{"formula": "Hf₂ZrNi", "sg": "P4/mmm, No. 123", "case": "(110) slab, 4.5-Å-thick slab", "xc": "HSE12", "remark": "doubtful: it includes the strain energy of another functional's geometry", "surface energy [J/m²]": 1.58}
{"formula": "Ta₃W₂Mo", "sg": "P3m1, No. 156", "case": "(112̄0) slab, 6.8-Å-thick slab", "xc": "rev-vdW-DF2", "remark": "doubtful: it includes the strain energy of another functional's geometry", "surface energy [J/m²]": 3.17}
{"formula": "CoPSe", "sg": "P213", "case": "(001) surface, 8.3 Å film", "xc": "PBEsol", "surface energy [J/m²]": 1.28}
{"formula": "NbRh2Al3", "sg": "P4/mmm", "case": "(110) surface, 4.2 Å film", "xc": "MS-PBEl", "remark": "doubtful: it includes the strain energy of another functional's geometry", "surface energy [J/m²]": 1.98}
{"formula": "Y₅InSe₄", "sg": "I4/m, No. 87", "case": "(100) slab, 9.2-Å-thick slab", "xc": "PBEsol", "surface energy [J/m²]": 0.87}
{"formula": "CaRu4Sn6", "sg": "I-42m", "case": "(001) surface, 14.7 Å film", "xc": "r2SCAN+SOC", "surface energy [J/m²]": 1.47}
{"formula": "Sc3SeS2", "sg": "Immm", "case": "(100) surface, 3.7 Å film", "xc": "LDA", "remark": "doubtful: it includes the strain energy of another functional's geometry", "surface energy [J/m²]": 1.22}
{"formula": "Ba₅RhAu₂", "sg": "Pbam, No. 55", "case": "(100) slab, 9.0-Å-thick slab", "xc": "HSE06", "remark": "doubtful: it includes the strain energy of another functional's geometry", "surface energy [J/m²]": 0.23}
{"formula": "CaHgSn", "sg": "P6₃mc, No. 186", "case": "(101̄0) slab, 12.5-Å-thick slab", "xc": "HSE06", "remark": "doubtful: it includes the strain energy of another functional's geometry", "surface energy [J/m²]": 0.95}
{"formula": "Y3Ir2AgIn3", "sg": "P-62m", "case": "(10-10) surface, 13.1 Å film", "xc": "PBEsol", "surface energy [J/m²]": 1.42}
{"formula": "HfGe2", "sg": "P6222", "case": "(0001) surface, 21.0 Å film", "xc": "LDA", "remark": "doubtful: it includes the strain energy of another functional's geometry", "surface energy [J/m²]": 1.84}
{"formula": "Ru3Ga2Al", "sg": "Cmmm", "case": "(010) surface, 19.0 Å film", "xc": "BLYP", "remark": "doubtful: it includes the strain energy of another functional's geometry", "surface energy [J/m²]": 1.02}